Within r2SCAN, La2Zn3Al5 (space group No. 115) is found to have an unscreened Drude plasma energy of 3.18 eV, a lowest of the three principal unscreened plasma energies of 2.45 eV, a lowest bulk plasmon energy of 13.31 eV, a plasmonic FOM (−Re ε/Im ε) at 633 nm of 0.21, a total solar absorptance of an opaque surface of 36 % and a luminous transmittance of a 10 nm thick film of 17 %. Within r2SCAN+U, AgCdMnCl6 (space group No. 163) is found to have a Cl 3p orbital occupancy per atom of 5.6 and an occupied Cl 3p band centre relative to EF of -2.50 eV.